Calculations on monoclinic Hf3CuSi3 (C2/m) with DFT-r2SCAN yield a ΔH_f of -0.76 eV/atom.
Calculations on Hf6ON2 (P-31m) with DFT-r2SCAN yield a ΔH_f of -1.54 eV/atom.
With DFT-r2SCAN, we obtain for garnet-type Na3Ga3Te2O12 a ΔH_f of -1.75 eV/atom.
With DFT-r2SCAN, we obtain for triclinic Ba2Y2Zn8O13 (P1) a ΔH_f of -2.24 eV/atom.
Calculations on tetragonal Hf4CN (I4_1md) with r²SCAN+rVV10 yield a ΔH_f of -1.08 eV/atom.
Calculations on CuGa5O8 (F-43m) with r²SCAN+U yield a ΔH_f of -1.94 eV/atom.
Calculations on orthorhombic Ca2VO3 (Immm) with r²SCAN+U yield a ΔH_f of -2.88 eV/atom.
With r²SCAN+rVV10, we obtain for trigonal CaMgZnP2 (P3m1) a ΔH_f of -0.99 eV/atom.
With DFT-r2SCAN, we obtain for FeB-type HfB (Pnma) a ΔH_f of -0.80 eV/atom. In experiments on HfB (phase not stated), the formation enthalpy is -47 kcal/mol (298 K).
Calculations on monoclinic CuMnO2 with DFT-r2SCAN yield a ΔH_f of -1.53 eV/atom.
Calculations on SbTeSe3 (P-1) with vdW-DF-cx yield a ΔH_f of -0.08 eV/atom.
Calculations on tolovkite (IrSbS) (P2_13) with r²SCAN+rVV10 yield a ΔH_f of -0.60 eV/atom.
Calculations on rhombohedral Cu3TaTeS3 (R3m) with r²SCAN+rVV10 yield a ΔH_f of -0.60 eV/atom.
With DFT-HSE06, we obtain for tetragonal AgGa2AsSe2 (I-4m2) a ΔH_f of -0.52 eV/atom.
With DFT-r2SCAN, we obtain for Ag2In2SeS3 (C2) a ΔH_f of -0.56 eV/atom.
With DFT-r2SCAN, we obtain for Hf2CuSi4 (Cmcm) a ΔH_f of -0.52 eV/atom.